{"formula": "initially bare NiAl(110), after adsorbing 8.7 S per nm²", "case": "0.92 nm² cell", "xc": "r2SCAN+rVV10", "remark": "a rebuilt layer, which a real surface needn't reach; from a provisional projection", "mean ICOHP of the intact back bonds to Ni before the modification (lifted surface Al bonded to 3 S of the added atoms) [eV]": -1.63, "mean ICOHP of the intact back bonds to Ni after the modification (lifted surface Al bonded to 3 S of the added atoms) [eV]": -1.06}
{"formula": "initially bare Ni(100), after adsorbing 8.3 N per nm²", "case": "0.96 nm² cell", "xc": "r2SCAN+rVV10", "remark": "from a provisional projection; its electronic state is in doubt", "mean ICOHP of the intact back bonds to Ni before the modification (surface Ni bonded to 2 N of the added atoms) [eV]": -1.15, "mean ICOHP of the intact back bonds to Ni after the modification (surface Ni bonded to 2 N of the added atoms) [eV]": -0.75}